First-principles data

Formula, Case, Theory, Remark, min. Si-Co bond distance [Å], Distance from Si to its farthest bonded Co neighbor [Å], Minimum bond distance r_min(Si–Si) [Å], Length of the longest silicon–silicon bond [Å], r(Si_surf–F_ads) [Å]
adsorbate-free (111) surface of CoSi2 with Si/Co/Si as its top three atomic layers, "surface Si atom (bonded to 3 Co and 3 Si, and to F of the adsorbate; 0.1 Å below the adsorbate-free surface's top heavy atom) beside intact adsorbed MoF6, coverage 0.91 per nm²", r²SCAN+rVV10, "partly dissociated, with a bond stretched by over 18%; at best metastable, as a reacted form is lower", 2.29, 2.33, 2.49, 2.55, 1.71